Computed values

DFT-HSE06 gives a defect pair of a substitutional B atom and C at an interstitial site (B_Si–C_i) in Si (charge 0, spin 1/2, about C2v symmetry, nucleus: Si with 1 C at 1.87 Å and 3 Si at 2.34 to 2.44 Å, 1.87 Å from the atom with the most spin, mean of 2 alike) (remark: the isotropic part lacks core polarization) an isotropic ²⁹Si hyperfine coupling a of 28.8 MHz and an axial ²⁹Si hyperfine coupling b (A∥ = a + 2b) of 0.66 MHz.